Calculated properties

With r2SCAN, we obtain for TiSiC2 [P-4m2, No. 115] a mean electron effective mass of 0.52 electron masses. Calculations on Cd3Be2SSe4 [R3m, No. 160] with PBEsol yield a mean electron effective mass of 0.13 electron masses.